Within DFT-PBEsol, rhombohedral CdPbSe2 [R-3m, no. 166] is found to have a Hill-averaged shear modulus GH of 24.77 GPa, an aggregate Young's modulus Y (VRH) of 65.64 GPa, an elastic stiffness coefficient c11 of 94.07 GPa, an elastic stiffness coefficient c12 of 45.72 GPa and an elastic stiffness coefficient c13 of 48.97 GPa.
Within DFT-HSE06, tetragonal Ba2RuTaO6 [P4/mmm, no. 123] (+2% biaxial strain in the (001) plane) is found to have a magnetization M of 0.1 μB per atom.